First-principles data

We ran r2SCAN+rVV10 on Sb₂SiSe₇ (space group No. 4) and found that its net spin moment is 0.00 μ_B/atom.
We ran r2SCAN on YMn₂Cu₂As₂Te₂ (space group No. 164) and found that its net spin moment is 0.00 μ_B/atom.
When ordered BeTe₀.₅Se₀.₅ (space group No. 129) is calculated with r2SCAN+rVV10, the net spin moment is 0.00 μ_B/atom.
When CrVWO₆ (space group No. 113) is calculated with r2SCAN+U, the net spin moment is 0.11 μ_B/atom.
We ran r2SCAN+U on LiMnO₂ (space group No. 14) and found that its net spin moment is 0.00 μ_B/atom.
We ran r2SCAN+rVV10 on K₇P₃ (space group No. 194) and found that its net spin moment is 0.00 μ_B/atom.
We ran r2SCAN on Pd₅C₃Bi (space group No. 149) and found that its net spin moment is 0.00 μ_B/atom.
We ran r2SCAN+rVV10 on 1T-CrSe₂ and found that its net spin moment is 0.77 μ_B/atom.
When K2NaSb (space group P63/mmc) is calculated with HSEsol, the net spin moment is 0.00 μ_B/atom.
When NiPd₅ (space group No. 187) is calculated with r2SCAN (remark: the magnetic order is undecided), the net spin moment is 0.47 μ_B/atom.
We ran r2SCAN+rVV10 on Co₃Ag₃Sb₄ (space group No. 6) (remark: the magnetic order is undecided) and found that its net spin moment is 0.00 μ_B/atom.
When ordered Sn₀.₃₇₅Ge₀.₆₂₅ (space group No. 11) is calculated with r2SCAN, the net spin moment is 0.00 μ_B/atom.
We ran r2SCAN+U on ZnFeInO₄ (space group No. 12) and found that its net spin moment is 0.00 μ_B/atom.
We ran HSE06 on MnO₂ (space group No. 87) and found that its net spin moment is 0.00 μ_B/atom.
We ran r2SCAN+rVV10 on BaAgAs (space group No. 194) and found that its net spin moment is 0.00 μ_B/atom.
When BiAlO₃ (space group No. 55) is calculated with optB86b-vdW, the net spin moment is 0.00 μ_B/atom.
We ran r2SCAN+rVV10 on Ti₂Au₅As₂ (space group No. 139) and found that its net spin moment is 0.00 μ_B/atom.
We ran r2SCAN on TiIrO₄ (space group No. 164) (remark: the magnetic order is undecided) and found that its net spin moment is 0.03 μ_B/atom.
We ran r2SCAN on NiPd₃ (space group No. 194) and found that its net spin moment is 0.53 μ_B/atom.
When Mg₃BeO₄ (space group No. 1) is calculated with HSE06, the net spin moment is 0.00 μ_B/atom.
We ran r2SCAN on HoTi₂Al (space group No. 63) (remark: 4f moments left out) and found that its net spin moment is 0.00 μ_B/atom.
When HoMnPS (space group No. 156) is calculated with r2SCAN+rVV10 (remark: 4f moments left out), the net spin moment is 0.00 μ_B/atom.
We ran r2SCAN+rVV10 on ordered Mg₀.₅Cd₀.₅S (space group No. 10) and found that its net spin moment is 0.00 μ_B/atom.
When KLaTc2O6 (space group R32) is calculated with r2SCAN, the net spin moment is 0.00 μ_B/atom.